Simulation summary

Calculations on the reaction P(CH3)3* → P(CH3)2* + CH3* on Al-terminated θ-CuAl2(001) with optB88-vdW//rev-vdW-DF2 (remark: not checked against measurements) yield an energy change of the surface reaction, each species adsorbed on its own of -0.27 eV. Calculations on the decomposition step of surface-bound cyclic CH(SiI2)CHCHCHCH to cyclic CH(SiI)CHCHCHCH plus adsorbed I on Co/Si-terminated CoSi(100) with r2SCAN+rVV10//rev-vdW-DF2 (remark: not checked against measurements; a bond is so stretched that an adsorbate may be little more than its pieces; the slab's lower magnetic state isn't used) yield an energy change of the surface reaction, each species adsorbed on its own of -0.06 eV.